OH⁻ attack in aqueous solution that breaks the Si–Si bond of SiF-Si at a (111)-type corner of a ten-atom silicon cage passivated with hydrogen, associative pathway, 3 additional explicit waters, etchant concentration 1 mol/L / LC-ωPBE-D3(BJ)/SMD//B3LYP-D4 (remark: this method missed its lab check; no saddle was found, so a constrained structure stands in for it) / relative Gibbs energy of TS2 (Si-Si cleavage, 25 °C, separated reactants = 0) 28.8 kJ/mol
aqueous species RuF3(OH)(H2O)2⁻, octahedrally coordinated, doublet spin state / B3LYP-D4/C-PCM with no outer waters / highest harmonic vibrational frequency 3784 cm⁻¹
clean Rh(111) surface, surface Rh atom (bonded to 9 Rh, and to 2 C of the adsorbate; 0.2 Å above the adsorbate-free surface's top heavy atom; one of 2 alike) beside intact adsorbed MgCp2, areal coverage of 1.01 per square nanometer / PBEsol ΔSCF on r2SCAN+rVV10 geometries (remark: its lab check passed, but had no case like this; partly dissociated, with a bond stretched by over 18%; at best metastable, as a reacted form is lower) / Rh 3d5/2 binding energy (referenced to the Fermi level, calibrated to one measured line) 306.95 eV / Rh 3d5/2 chemical shift referenced to the substrate's own Rh 3d5/2 line -0.27 eV
amorphous In-Ga-Zn oxide (In:Ga:Zn = 2:2:1), O atom (bonded to 2 In and 1 Ga; to 1 In and 2 Ga without the defect; 3.38 Å from the defect) at interstitial H (charge -1; as H on metal; nearest metals Zn at 1.6 Å, In at 2.1 Å, Ga at 2.7 Å, In at 2.8 Å and In at 3.3 Å) / r²SCAN (remark: not checked against measurements; a learned potential made the glass; usually not the lowest form at this charge; includes a lasting rearrangement of the glass; without the cell's charged background, about 0.2 eV higher per unit of positive charge; with the core hole its sign may differ) / O 1s XPS binding energy shift (initial-state approximation) referenced to the mean of all O sites in the defect-free film -0.24 eV / initial-state oxygen 1s core-electron binding energy minus that of the same atom without the defect -0.11 eV
amorphous SiO2 with 4.1 OH/nm², reaction O-H* + AsH3 → O-AsH2* + H2, 1.45 nm² supercell / r2SCAN+rVV10 (remark: this method missed its lab check on barriers; one patch of a glass that a learned potential made; the slab has a lower form) / activation barrier relative to the adsorbed state 2.70 eV / transition-state energy relative to the separated reactants 2.28 eV
P at the coincidence-lattice interface between Rh(111) and Si-terminated 3C-SiC(111), 1 solute per 0.75 nm², 4:3 surface unit cell match, twist angle 30°, SiC strain 0.7% and 0.7% / RPBE (remark: not checked against measurements; an idealized interface, with no sites tried inside the SiC) / solute binding energy at the most stable site relative to a substitutional site in bulk Rh, negative if bound -0.62 eV
dissociative electron ionisation of an isolated SnH2(NH2)2 molecule into SnH(NH2)2⁺, atomic hydrogen and 2 outgoing electrons / r2SCAN-D4//ωB97X-D3(BJ) (remark: not checked against measurements) / reaction threshold energy from thermochemistry at 0 K 9.62 eV
a-InGaZnO (In:Ga:Zn = 5:1:3), O atom (neighbours In at 1.99 Å (which has 5 O), In at 2.04 Å (6 O), In at 2.11 Å (6 O)), defect-free quenched configuration #4 / LAK ΔSCF on r2SCAN geometries (remark: not checked against measurements; a learned potential made the glass) / O 1s chemical shift in binding energy, referenced to the average of all O sites in the defect-free film -0.25 eV
HfSiO4 with an amorphous structure, reaction Hf-O + HCl → Hf-Cl + H-O of one molecule with one Hf-O bond, one typical site with d(Hf–O) = 2.16 Å, CN(attacked Hf) = 7 O, CN(leaving O) = 1 Si + 2 Hf, angles at O = 91° and 137° to this bond / r2SCAN+rVV10 (remark: a learned potential made the glass) / zero-point energy correction to the pre-reaction complex energy (relative to the free gas and the empty glass) 0.07 eV
overlayer of (CH3)3CN on the N-terminated (10-11) surface of ε-TaN, surface cell area 1.12 nm² / rev-vdW-DF2 (remark: not checked against measurements; a forced packing, past saturation) / average formation energy per adsorbate at a coverage of 4.5 nm⁻², relative to gas-phase CH4, NH3 and H2 2.19 eV
regular Al-O bond near the interface of orthorhombic Hf0.5Zr0.5O2(100) on amorphous Al2O3, 1.1 Å into the amorphous Al2O3 from interface 1, total charge 0, reaction: Al-O + H2 → Al-H + H-O / RPBE + transition-state theory with a kT/h prefactor (remark: one path at one site in one model; an end point may not be fully relaxed; not checked against measurements) / log10 of the ZPE-corrected forward rate constant in s⁻¹ at 125 °C 5.4 / log10 of the ZPE-corrected forward rate constant in s⁻¹ at 400 °C 8.7 / log10 of the ZPE-corrected reverse rate constant in s⁻¹ at 125 °C 10.8 / log10 of the ZPE-corrected reverse rate constant in s⁻¹ at 400 °C 11.9
surface reaction acac(ads) + O(ads) → CH3C(O)CC(CH3)O(ads) + OH(ads) on Mo(110), acac: acetylacetonate / RPBE//rev-vdW-DF2 / transition-state energy relative to the separately adsorbed reactants 1.65 eV
loss of one H atom from adsorbed C2H6 to the surface, forming C2H5* and H*, on Si-terminated TiSi2 (C54) (111) / RPBE//rev-vdW-DF2 (remark: the reactant is unbound in this method, so this means little) / activation energy from the adsorbed reactant 1.74 eV
polar Pca2₁ Hf0.5Zr0.5O2 with cation-site fractions of 12.5% Gd and 12.5% Nb, cell relaxed to zero stress, single Hf12Zr12Gd4Nb4O64 SQS, all units switched together via the tetragonal structure / LDA (remark: the same calculation in r2SCAN+rVV10 missed its lab check; real films switch at far lower fields) / intrinsic coercive field from the maximum slope of the switching path, forward 8.3 MV/cm / intrinsic E_c from the steepest slope of the path (backward) 9.5 MV/cm
Ge, substitutional O atom (O_Ge) / HSE06 (remark: a charge may not be stable; a further charge may be stable; this method missed its lab check) / lower limit of the stable charge states -2 e
cubic BAs (F-43m), O on As's site, charge +1, O relaxed off the site / r²SCAN / off-centre shift of oxygen relative to the lattice site 0.57 Å
Al2O3 on Si(001), O atom (bonded to 1 Si at 1.61 Å and 1 Al at 1.69 Å with an angle of 145°; 0.5 Å into the amorphous Al2O3 from the interface) in a stack / r2SCAN ΔSCF on HSE06 geometries (remark: atoms' shifts narrowly missed their lab check; one small model of the interface) / core-level shift (CLS) of O 1s from its mean binding energy at interior sites of the amorphous Al2O3 -0.83 eV
NiAl (110) surface, bare before adsorption, with 13.0 × 10¹⁴ I atoms/cm² adsorbed, removal of one surface atom as NiI2(g), 0.92 nm² surface cell / rev-vdW-DF2//r2SCAN+rVV10 (remark: not checked against measurements; a rebuilt layer, which a real surface needn't reach; an upper bound) / E_removal (easiest site found, any ligands from the surface) 1.22 eV
Si2H6 adsorbate on the Si termination of TiSi(210) (axis convention b < c < a) / rev-vdW-DF2 (remark: this method missed its lab check; an adsorbate has partly split) / adsorption energy, with more negative values meaning stronger binding -1.93 eV / formation energy with SiH4(g) and H2(g) as reference states -1.82 eV
the reaction CH3CCHCCH2* → CH3CCH* + CH2C* on Al/Rh-terminated RhAl(110) / optB88-vdW//rev-vdW-DF2 (remark: not checked against measurements) / reaction energy relative to isolated adsorbed species, without coadsorbate interactions 0.26 eV
W(CO)6 on unpassivated, bare Ir(111), coverage 0.98 per nm², reacted: split into WC4O4 (on Ir) and 2 × CO (on Ir), 2 W-C bonds opened / r2SCAN+rVV10 (remark: this method missed its lab check; other products may be lower) / reactive adsorption energy relative to the gas-phase molecule (negative = exothermic) -4.63 eV
chlorinated monoclinic HfO2(-111), with 2.3 terminal Cl and 6.9 bridging Cl per nm², one impact of a neutral 25 eV Ar atom, incident along the normal, aimed at a point 0.1 Å from the highest atom, which is Cl, on a line that passes 0.07 Å from Cl 2.1 Å above the top and 0.70 Å from Hf 0.2 Å below the top, slab at 0 K, at the moment of the greatest force on the projectile / r²SCAN (remark: not checked against measurements; one trajectory, not a mean) / PE vs. resting slab + distant projectile 12.81 eV
gaseous LaEtCl2, name: dichloro(ethyl)lanthanum / binary-encounter-Bethe (BEB) theory on Hartree-Fock orbitals with an ωB97M-V threshold (remark: not checked against measurements; Hartree-Fock's electronic state may differ from DFT's) / σ_ion (total, electron impact, 10 eV) 0.278 Å² / σ_ion (total, electron impact, 12 eV) 0.786 Å² / σ_ion (total, electron impact, 15 eV) 3.19 Å² / σ_ion (total, electron impact, 20 eV) 7.20 Å² / σ_ion (total, electron impact, 30 eV) 12.3 Å² / σ_ion (total, electron impact, 50 eV) 16.4 Å²
a-InGaZnO (In:Ga:Zn = 3:1:1), Zn atom (bonded to 4 O; 3.14 Å from the defect) at interstitial H (charge -1; as a hydroxyl; nearest metals In at 2.7 Å, In at 2.8 Å, In at 2.9 Å, Ga at 2.9 Å and Zn at 3.1 Å) / HSE06 on r2SCAN geometries (remark: such values missed their lab check; a learned potential made the glass; it may ionize in a larger cell; metals trap two of the electrons, and in HSE06 such forms are almost never as stable as charge +1; includes a lasting rearrangement of the glass) / ⁶⁷Zn quadrupole coupling C_Q (eQV_zz/h) 32.0 MHz
Ruddlesden-Popper Sr2TiO4 supercell (4 f.u.) in which Ca replaces 1 of the Sr atoms, stress-free, space group Cm, the ideal Ruddlesden-Popper cell's axes a ≤ b / PBEsol (remark: the same calculation in PBEsol on the r2SCAN+rVV10 structure missed its lab check) / optical dielectric constant along the a axis 5.13 / bb component of the electronic dielectric tensor 5.12 / c-axis electronic dielectric constant 4.83
Si(001)–SiO2 interface model 2, Si atom (bonded to 1 H at 1.48 Å, 2 O at 1.61 to 1.64 Å and 1 Si at 2.36 Å; bonded to the added H; 0.6 Å into the Si from the interface) at a regular Si-Si bond with added 2 H (charge 0; 1.3 Å into the Si from the interface) in a stack / r2SCAN ΔSCF on HSE06 geometries (remark: atoms' shifts narrowly missed their lab check; one small model of the interface; atoms move off their sites; the named bond stays whole, and another breaks; the frozen core made Si's shifts 12% too large in test molecules) / Si 2p BE shift (zero at the mean line inside defect-free Si) 1.87 eV
amorphous Al2O3 with 7.2 OH/nm², bis(ethylcyclopentadienyl)ruthenium adsorbed on a full inhibitor layer of acetic acid (bound by AcOH + OH* → C2H3O2* + H2O; 5.4 per nm²), less one molecule per cell,, 1.11 nm² supercell / optB88-vdW//r2SCAN+rVV10 (remark: not checked against measurements; includes a rearrangement of the surface; one patch of a glass that a learned potential made; the reference layer relaxed to a lower form; the slab has a lower form) / molecular adsorption energy, E(surface + molecule) − E(surface) − E(molecule) -1.16 eV
the gas-phase dissociation P2H4⁻ → PH2⁻ + PH2, parent molecule: diphosphane / ωB97M-V//ωB97X-D3(BJ) (remark: not checked against measurements; the ion is at best metastable) / energy change on dissociation at 0 K 0.88 eV
bare TiN(100), reaction WCl5 → WCl4* + Cl* at a full inhibitor layer of aniline (bound by aniline → C6H6N* + ½ H2; 4.5 per nm²), less one molecule per cell,, 1.78 nm² cell / optB88-vdW//r2SCAN+rVV10 (remark: not checked against measurements; from a constrained structure, not a true saddle) / transition-state energy relative to the separated reactants -2.84 eV / inhibitor-induced shift in transition-state energy (inhibited minus uninhibited surface, each at its best site) 1.62 eV
gaseous Zn(OH)(iPr-amd), name: (N,N'-diisopropylacetamidinato)(hydroxo)zinc / ωB97M-V//ωB97X-D3(BJ) / change in cation energy upon geometry optimization from the neutral structure -0.18 eV
lanthanum and cerium co-doped monoclinic Hf0.5Zr0.5O2 (P21/c) on 12.5% and 6.25% of cation sites respectively, with 3.12% of O sites vacant for charge compensation, no applied stress, one SQS realization with cell contents Hf13Zr13La4Ce2O62 / r2SCAN+rVV10 / ⟨Z*⟩ of La 4.29 e / ⟨Z*⟩ of Hf 5.11 e / ⟨Z*⟩ of Zr 5.26 e / ⟨Z*⟩ of Ce 5.35 e / ⟨Z*⟩ of O -2.62 e
reduced-density amorphous InGaZnO4 (ρ = 5.53 g cm⁻³), O atom (bonded to 2 Ga and 1 Zn; 2.97 Å from the defect) at an O vacancy (charge 0; the missing O was bonded to 1 In, 2 Ga and 1 Zn; nearest metals Ga at 1.7 Å, Zn at 1.8 Å, In at 2.4 Å, Ga at 2.5 Å and Ga at 3.4 Å) / LAK on r2SCAN geometries (remark: such values missed their lab check; a learned potential made the glass) / nuclear quadrupole coupling constant C_Q of ¹⁷O 5.52 MHz